Computed values

trigonal Se, point defect V_Se[0], 27-atom cell, μi = μi(pure element)
functional: MACE-MPA-0 (machine-learned potential)
formation energy: 0.65 eV